| Crystal | System | Theory | Remark | Energy relative to Ab Bc stacking [meV per unit cell] | Distance from the top atomic plane of the lower layer to the bottom atomic plane of the upper layer [angstrom] |
|---|---|---|---|---|---|
| parallel bilayer of BN midway between Ab Bc and Ab Ca stacking | at -2% biaxial strain, sites lettered from the bottom, anions in capitals | optB86b-vdW | not checked against measurements; sensitive to the choice of valence shells | 4.03 | 3.301 |